harmonic transition-state theory on optB88-vdW//rev-vdW-DF2 run on decomposition of surface-bound RhH(CO)4 to surface-bound Rh(CO)4 and H on Rh(111) with 7.9 coadsorbed CO per nm², 1.01 nm² cell (remark: the same calculation in rev-vdW-DF2 missed its lab check on clean surfaces' barriers; only an estimate, as no saddle converged; may be too fast, as any rise to the separated fragments isn't counted) finished: log10 of the reaction probability per collision from the gas (300 °C, if the layer doesn't block it) = 0.0
binary-encounter-Bethe (BEB) theory on G0W0 levels//ωB97X-D3(BJ) run on gaseous P(CF3), name: (trifluoromethyl)phosphorus (remark: not checked against measurements) finished: total electron-impact ionization cross section at 100 eV = 8.14 Å², total electron-impact ionization cross section at 200 eV = 7.07 Å², total electron-impact ionization cross section at 500 eV = 4.49 Å², total electron-impact ionization cross section at 1000 eV = 2.82 Å²
r²SCAN run on amorphous Ga-Zn-O with Ga:Zn = 1:1, O vacancy (charge +2) (remark: not checked against measurements; a learned potential made the glass; without the cell's charged background, about 0.2 eV higher per unit of positive charge; with the core hole its sign may differ; most sites include a lasting rearrangement of the glass) finished: initial-state O 1s binding-energy shift (averaged over the O within 4 Å of the defect, relative to the same atoms without it, mean over 36 sites) = 0.20 eV, initial-state O 1s binding-energy shift (averaged over the O within 4 Å of the defect, relative to the same atoms without it, lowest of 36 sites) = -0.06 eV, initial-state O 1s binding-energy shift (averaged over the O within 4 Å of the defect, relative to the same atoms without it, highest of 36 sites) = 0.57 eV
ωB97M-V/C-PCM//B3LYP-D4 run on the aqueous oxidation of the Ge-Si bond of Ge(SiH3)(OH)F-SiH3 (a cluster model of SiGe) by H2O2, 3 further explicit waters, etchant at 1 mol/L, multistep oxidation (remark: this method missed its lab check) finished: Gibbs energy of the reactant complex relative to the separated reactants (25 °C) = 20.7 kJ/mol, Gibbs energy of the first intermediate relative to the separated reactants (with the bond whole, 25 °C) = 72.4 kJ/mol, Gibbs energy of the second intermediate relative to the separated reactants (with the bond broken and nothing in its place, 25 °C) = 16.3 kJ/mol, Gibbs energy of the third transition state relative to the separated reactants (Ge-O forms, O-O breaks and 3 H transfers, 25 °C) = 62.3 kJ/mol, Gibbs energy of the product complex relative to the separated reactants (25 °C) = -436.8 kJ/mol
r2SCAN+rVV10 run on silanol-terminated SiO2 (α-cristobalite, (101) face) with 4.9 single ≡Si–OH sites per nm², surface O atom (bonded to Si, and to Zr of the adsorbate; 0.3 Å below the adsorbate-free surface's top heavy atom) beside the adsorbed product of the step O-Zr(NEtMe)3* + NH3 → O-Zr(NH2)(NEtMe)2* + HNEtMe (earlier: Zr(NEtMe)4 binds at O-H and loses NEtMe as HNEtMe), coverage 0.61 per nm² (remark: the product may have lower forms) finished: bond length O-Si = 1.59 Å, bond length O-Zr (to the adsorbate) = 2.00 Å
r2SCAN+rVV10 on rev-vdW-DF2 geometries run on unmodified ZrO2(-111) in the monoclinic phase, ordered monolayer of the alcohol C10H5F17O (R-OH → RO* + H*, R = 1H,1H,2H,2H-perfluorodecyl, H* on a surface anion), 3.38 molecules per nm², 3 per cell (remark: not checked against measurements; protons moved, so the layer isn't quite the equation's product) finished: reaction energy per molecule (from the uncoated surface and the gas, negative if favourable) = -2.28 eV
r2SCAN-D4/SMD//B3LYP-D4 run on reaction Si(SiH3)F2-SiH3 + F⁻ (Si-Si cleavage, aqueous, Si cluster model), 4 further explicit waters, etchant at 1 mol/L, associative path (remark: this method missed its lab check) finished: Gibbs energy barrier at 25 °C (largest rise from the reactants or any minimum reached first) = 59.4 kJ/mol, log10 of the Eyring rate per bond in s⁻¹ (25 °C, 1 mol/L of etchant) = 2.4
HISS + one-dimensional multiphonon theory with HSE06 coupling run on rutile TiO2, Rh_Ti, net spin 3 μB at charge +2 and 2 μB at charge +1 (remark: the carrier changes its orbital on the way; depends on the cell's size; the host also self-traps holes; from an extrapolated curve; other routes probably dominate; such values missed their lab check badly, and real capture can be far faster) finished: direct multiphonon capture cross-section at 300 K (hole capture at charge +1) = 5.5e-18 cm²
r2SCAN with a full core hole run on amorphous Ga-Zn-O with Ga:Zn = 5:1, O atom (neighbours Ga at 1.89 Å (which has 4 O), Ga at 1.93 Å (4 O), Ga at 2.07 Å (4 O); 3.15 Å from the defect) at an O vacancy (charge +2; the missing O was bonded to 2 Ga and 2 Zn; nearest metals Ga at 2.2 Å, Ga at 2.4 Å, Zn at 2.5 Å, Zn at 2.8 Å and Ga at 3.4 Å), 1 eV broadening, energy scale calibrated to ZnO's measured peak (remark: such values missed their lab check; a learned potential made the glass) finished: onset of the O K-edge absorption (where the cross-section reaches 0.25 Mb) = 532.40 eV, centroid of the O K-edge absorption (over 528 to 548 eV) = 538.20 eV, peak energy of the O K-edge absorption (1st of 3 peaks) = 533.4 eV, peak energy of the O K-edge absorption (2nd of 3 peaks) = 534.7 eV, peak energy of the O K-edge absorption (3rd of 3 peaks) = 538.1 eV
r2SCAN on r2SCAN+rVV10 geometries run on symmetrically dimerized bare diamond(100)(2×1) surface, surface C atom (bonded to 3 C, and to C of the adsorbate; 0.1 Å above the adsorbate-free surface's top heavy atom) beside intact adsorbed acetic acid, coverage 0.99 per nm² (remark: a lower magnetic state wasn't used; at best metastable, as a reacted form is lower) finished: Bader charge of C (ground state) = -0.01 e, Bader charge of C (with the core hole, counting its charge) = -0.92 e
optB88-vdW//rev-vdW-DF2 run on the reaction SiH3N(CH3)2* → SiH2N(CH3)2* + H* on Si-terminated NbSi2(10-12) precovered with 3.9 CH3O per nm², 1.53 nm² cell (remark: the same calculation in rev-vdW-DF2 missed its lab check on clean surfaces' barriers; the layer rearranges into a higher form than its reference, and a lower one may exist) finished: energy of the transition state relative to the gas-phase reactant = -0.97 eV, energy of the transition state less that on the clean surface, both relative to the gas = 0.48 eV
r²SCAN run on nitrogen vacancy near the Si2N2O/Si(001) interface, 0.2 Å into the Si from interface 1, at a site bonded to 3 Si (remark: one site in one model; the defect moves or rebonds away from this site; the same calculation in HSE06 missed its lab check) finished: effective correlation energy U (charge 0) = 0.19 eV